With a collision-limit estimate on PBE0-D3(BJ) with Lindemann falloff, we obtain for the gas-phase reaction Ir(acac)(cod) → Ir(cod) + acac (acac: acetylacetonate, cod: 1,5-cyclooctadiene) (remark: not checked against measurements) an upper-limit log10 k (k in s⁻¹) at 300 °C with 100 Pa of N2 as bath gas of -22.1. Calculations on the gas-phase reaction SiBr2Cl2 → SiBr2Cl + Cl with a collision-limit estimate on ωB97M(2)//PBE0-D3(BJ) with Lindemann falloff (remark: not checked against measurements) yield an upper-limit log10 k (k in s⁻¹) at 300 °C with 100 Pa of N2 as bath gas of -23.8. With a collision-limit estimate on ωB97M-V//PBE0-D3(BJ) with Lindemann falloff, we obtain for the gas-phase reaction H2 → 2 H (remark: not checked against measurements) an upper-limit log10 k (k in s⁻¹) at 300 °C with 100 Pa of N2 as bath gas of -31.6. Calculations on the gas-phase reaction CF3CHCHC(CF3)O → CF3CHCHCO + CF3 with a collision-limit estimate on CCSD(T)//PBE0-D3(BJ) with Lindemann falloff (remark: not checked against measurements) yield an upper-limit log10 k (k in s⁻¹) at 300 °C with 100 Pa of N2 as bath gas of -10.6.